Computed values

| Crystal | Space group | System | Method | Result |
|---|---|---|---|---|
| rhombohedral KLaS2 (potassium lanthanum sulfide) | R-3m, No. 166 | - | r²SCAN+rVV10 | formation energy per atom -2.21 eV/atom |
| orthorhombic AlCN2F | Pmmm, No. 47 | - | r2SCAN | formation energy per atom -1.40 eV/atom |
| orthorhombic AlIr2Mg | Pmma, No. 51 | - | r2SCAN | net magnetic moment μ 0.00 μB/atom |
| beta-TeI | C2/m | - | r²SCAN+rVV10 | m_h* along the heaviest direction 4.73 m0; separation ΔE between the top valence band and the next lower band at the hole band edge 0.52 eV; minimum energy separation to the next conduction band for states near the CBM 0.08 eV; minimum energy spacing between the highest and second-highest valence bands near the band edge 0.23 eV; heavier-carrier mean m* 0.71 m0 |
| NiAs-type manganese selenide | P6_3/mmc, No. 194 | transition: Néel | r²SCAN linear response, mean field | T_N^MFA (linear response) 631 K |
| tetragonal La4PoO4Se | P4/mmm, No. 123 | - | HSE06 | theoretical VBM–CBM gap 2.23 eV |
| cubic ScAgRb2Cl6 | Fm-3m, No. 225 | - | r²SCAN+rVV10 with independent particles and HSE06's gap, where absorption reaches 1 per μm | optical absorption edge taken at α = 1 μm⁻¹ 4.82 eV |
| Ir2AlGe2 | P-3m1 | - | PBEsol | smallest principal value of the phonon-limited resistivity tensor at 300 K 13.54 μΩ cm; resistivity anisotropy ρ_max/ρ_min 1.80; phonon contribution to the electrical resistivity at 77 K (Ziman formula) 2.76 μΩ cm; temperature coefficient of resistivity (TCR) due to electron-phonon scattering at 300 K 0.36 % per K; τ_Drude(300 K) 15.2 fs; Drude plasma frequency ω_p from PBEsol 4.50 eV |